Crystal & Space group & System & Method & Density of states within about 0.4 eV of the Fermi level [states/eV per atom] \\
\hline
Hf$_{2}$RhNiCu$_{2}$Al$_{2}$ & P$\bar{4}$m2 & ruthenium on the rhodium site ($\mathrm{Ru_{Rh}}$), 1 in every 4 substituted & vdW-DF2 & 0.536 \\
Sr$_{3}$PdGa$_{3}$ & P$\bar{1}$ & neutral hydrogen interstitial ($\mathrm{H_{i}}$), supercell size: 28 atoms & hybrid DFT (HSE06) & 0.544 \\
Zr$_{2}$MoSi$_{2}$ & P4/mbm & gallium on the silicon site ($\mathrm{Ga_{Si}}$), 1 in every 12 substituted & DFT (r2SCAN) & 0.365 \\
La2Zn7Ga & P-4m2 & - & DFT-LDA & 0.553 \\